Ta2RhNi8 in #2 / HSE / calculated band gap 0.00 eV
ditungsten nitride in #194, neutral xenon at an interstitial site, supercell size: 24 atoms, chemical potential limit: W-rich / HSE (remark: doubtful: it includes the strain energy of another functional's geometry) / defect formation energy 17.74 eV
ordered Ba2SiTe2.5S1.5 in #1 / GGA-PBEsol / mean electron mass 0.61 electron masses
Ba3W2O9 in #167, tungsten-site arsenic, 1/4 substitution / SCAN+rVV10 / net spin moment of the cell 1 μB / largest spin moment on one atom 0.197 μB
A15 Nb3Ga in #223 / r²SCAN / density of states within about 0.4 eV of the Fermi level 1.184 states/eV per atom
HfTi4C2N3 in #160, neutral hafnium vacancy, supercell size: 40 atoms, reference: pure elements / HSE (remark: doubtful: it includes the strain energy of another functional's geometry) / defect formation energy 4.57 eV
AgInSeTe (11-20) surface in #160, 8.9 Å thick layer / r²SCAN / surface energy 0.14 J/m²
ordered Sr0.5Ca0.5Si2 in #164, calcium-site sodium, 1/4 substitution / LAK / substitution energy 1.00 eV
MnNiN2 (110) surface in #122, 4.5 Å thick layer / HSE / work function 4.88 eV
full-Heusler Ba2AuSb (110) surface, 8.6 Å thick layer / PBEsol+D3 (remark: doubtful: it includes the strain energy of another functional's geometry) / surface energy 0.72 J/m²
TiNbMo4Ru2 in R-3m / PET-MAD-S 1.6 (machine-learned potential) / volume 15.4 Å³ per atom
Co2Pd3Ni4 (110) surface in #12, 10.2 Å thick layer / r2SCAN+rVV10 / work function 4.57 eV
YPdAs (100) surface in #62, 13.9 Å thick layer / HISS+SOC (remark: doubtful: it includes the strain energy of another functional's geometry) / surface energy 1.49 J/m²
Hf6PtGe2 in #157, platinum-site silver, 1/6 substitution / LDA (remark: doubtful: it includes the strain energy of another functional's geometry) / substitution energy 2.62 eV
Ga2AlAsSb2 in #6, gallium-site silicon (site 3 of 4), 1/8 substitution / r2SCAN+rVV10+SOC (remark: doubtful: it includes the strain energy of another functional's geometry) / substitution energy 1.44 eV
Cu2Ni3Sn2 in Cm, (010) surface, 9.7 Å film / GGA-PBEsol / surface energy 1.34 J/m²